First-principles data

H–Si(100)(2×1) with one Si–H bond per dimer atom, Ni atom (in C5H5Ni; bonded to 5 C, and to 3 Si of the surface) of the adsorbed product of the step Si-H* + NiCp2 → Si-Ni(C5H5)* + CpH, coverage 0.85 per nm²; r²SCAN+rVV10 (remark: the product may have lower forms); shortest Ni-C bond distance 2.08 Å; longest Ni–C bond length 2.16 Å; length of the shortest bond from nickel to surface silicon 2.25 Å; d_max(Ni–Si_surf) 2.34 Å; vertical position with respect to the top non-H surface atom prior to adsorption 1.0 Å